{"formula": "hydrogen interstitial (H_i) in the vicinity of the monolayer MoS2/a-Al2O3 interface", "case": "ML MoS2, d = 0.3 Å from interface 2, coordinated by 1 O for q = +1 and by 1 S for q = -1", "xc": "TASK", "remark": "one site in one model; shallow levels aren't counted; includes a wider rearrangement of the stack; its depth differs with its charge", "q (stable for all E_F in the 1L-MoS2 gap) [e]": 1}
{"formula": "interstitial H near the interface of amorphous HfO2 on monolayer MoS2", "case": "0.5 Å into the amorphous HfO2 from interface 2, bonded to 1 O at charge +1, bonded to 1 Hf at charge -1", "xc": "TASK", "remark": "one site in one model; shallow levels aren't counted", "q (stable for all E_F in the 1L-MoS2 gap) [e]": 1}